r2SCAN meta-GGA predicts that a (102)-oriented tetragonal Mn$_4$Ni$_{15}$Ga surface in P4/mmm has a γ$_{surf}$ of 2.58 J/m². r2SCAN meta-GGA gives a (103)-oriented tetragonal Ti$_2$WGa surface in P4/mmm a γ$_{surf}$ of 2.42 J/m².